Computed values

According to HSE06, S substituting for Se in Ge3SeTe2 [P3m1] (1 in 4) has a computed widest band gap in the vicinity of the Fermi level of 0.694 eV and a computed occupied-unoccupied gap of 0.694 eV.
At the r²SCAN+SOC level, Ta at the Ir position (Ta_Ir) in D019 WIr3 (1 in 18) shows a density of electronic states g(E) within roughly 0.4 eV on either side of the Fermi level of 0.571 states/eV per atom.
At the HISS level, a (100) slab of hafnium titanium carbide (HfTiC2) (about 10 Å thick ({110} on the underlying cubic axes), with Cr for the outermost Ti) shows a computed bandgap energy of 0.0 eV.
At the PBEsol level, Ni at the Pd position (Ni_Pd) in Ba-Pd-Ag-Ga compound BaPdAg2Ga4 [R-3m] (1 in 4) shows a ΔE_sub of 0.7 eV.
According to HSE06, the (1 1 0) surface of Nb-W-Mo compound NbW2Mo [Fm-3m] (9.0 Å film) has a work function φ of 4.7 eV.
According to PET-OMat-S (machine-learned potential), a neutral interstitial H atom (H_i) in iridium palladium nickel silicide (IrPd3Ni4Si8) [Cm] (32-atom cell, from the pure elements) has a formation energy of 0.8 eV.
According to LDA, a neutral S vacancy (site 1 of 4) in SnPtS4 [P-3m1] (36-atom cell, from the pure elements) (remark: doubtful: it includes the strain energy of another functional's geometry) has a formation energy of 1.9 eV.
At the PBEsol level, indium gallium antimonide (InGa3Sb4) [Pm-3m] (remark: doubtful: the cell and its end members may not have kept one structure) shows an excess enthalpy over a mechanical mixture of Fm-3m InSb and Fm-3m GaSb of 24.73 meV atom⁻¹.